Q: What does GGA-PBEsol give for the (11-20) trigonal strontium calcium copper antimonide SrCaCu2Sb2 surface (P-3m1) (6.8 Å film)?
A: The conduction band minimum below the vacuum level is 3.72 eV.

Task: estimate the HSE06@PBE result for the (10-10) trigonal gallium aluminum nitride Ga5AlN6 surface (P31m) (4.8 Å film).
Answer: conduction band minimum below the vacuum level 3.77 eV

Task: estimate the HSE result for a thin film exposing the (001) face of rubidium fluoride RbF (about 11 Å thick).
Answer: conduction band minimum below the vacuum level 0.81 eV

Q: What does PBEsol+D3 give for an ultrathin sheet of trigonal I2 O6 Zn1 (P3) (1 layer) (remark: doubtful)?
A: The conduction band minimum below the vacuum level is 1.77 eV.

Q: What does r²SCAN give for the (100) tetragonal cadmium zinc telluride CdZn2Te3 surface (I-4m2) (6.6 Å film)?
A: The conduction band minimum below the vacuum level is 3.53 eV.

Q: What does r²SCAN give for the (100) orthorhombic titanium tungsten oxide TiWO5 surface (Pmn2_1) (3.8 Å film)?
A: The conduction band minimum below the vacuum level is 4.23 eV.

Task: estimate the GGA-PBE result for the (11-20) rhombohedral rubidium scandium oxide RbScO2 surface (R-3m) (6.4 Å film).
Answer: conduction band minimum below the vacuum level 1.05 eV

Q: What does GGA-PBEsol give for the (100) monoclinic Pb2 Se1 Te1 surface (C2/m) (7.2 Å film)?
A: The conduction band minimum below the vacuum level is 3.89 eV.